Simulation summary

HSE06 gives the (100) surface of orthorhombic CuS2Y in Pnma (t_film = 19.9 Å) a calculated band gap of 2.8 eV. HSEsol gives the (110) surface of tetragonal CuGeSr in I41md (t_film = 7.6 Å) a calculated band gap of 0.0 eV. r²SCAN gives monoclinic N2TaW in Pc a calculated band gap of 0.0 eV. r²SCAN predicts that a (110)-oriented film of NbNi2Sn (t ≈ 11 Å, outermost Sn atoms replaced with Al) has a calculated band gap of 0.0 eV. optB88-vdW gives a (100)-oriented film of AlIn8 (t ≈ 10 Å, outermost In atoms replaced with Ga) a calculated band gap of 0.0 eV. TASK gives the (010) surface of orthorhombic CaMgP2Sr in Cmc21 (t_film = 8.2 Å) a calculated band gap of 2.2 eV. HSE06 gives rhombohedral As4BiPt4Sb3 in R3 a calculated band gap of 0.0 eV. Experiment gives Nb3S4 (P63/m) a band gap of 0 eV (a metal, no gap). HSE06 gives hexagonal Nb3S4 in P63/m a calculated band gap of 0.0 eV. HSE06 gives a (11-20)-oriented film of AsCuSr (≈8-Å-thick layer with the outermost As substituted by Bi, indices in the ordered crystal's lattice basis) a calculated band gap of 0.0 eV. HSEsol+SOC predicts that monoclinic Pt3Se10Zr2 in C2/m has a calculated band gap of 0.8 eV. HSE06+SOC predicts that CsTbS2 in R-3m (remark: doubtful: the k-points may have missed a band edge, or a crossing of bands) has a calculated band gap of 2.9 eV. SCAN+rVV10 gives monoclinic Sb2Se3Te2 in C2/m a calculated band gap of 0.6 eV.